Q: What does r²SCAN+rVV10 give for the (0 0 1) surface of Bi$_{2}$Cu$_{4}$ThO$_{4}$S$_{4}$ (space group I4/mmm)?
A: The specific surface energy is 0.23 J m-2.

Q: What does r²SCAN give for the (01-15) surface of LuAgS2 (space group R-3m)?
A: The specific surface energy is 0.53 J m-2.

Q: What does r²SCAN give for the (0 1 0) surface of TbOs$_{2}$P (space group P2$_{1}$/c) (remark: perhaps lowered by a distortion)?
A: The specific surface energy is 1.50 J m-2.

Q: What does r²SCAN+rVV10 give for the (10-11) surface of CsMgBi (space group P63/mmc)?
A: The specific surface energy is 0.40 J m-2.